ordered Si0.5Ge0.5 (R-3m) / HSE06 / calculated VBM–CBM gap: 1.0 eV [measured: Si0.5Ge0.5 (alloy, amorphous): optical gap 1.45 eV (film, hydrogenated a-Si,Ge:H, about 50 at.% Ge, glow discharge, Tauc plot)]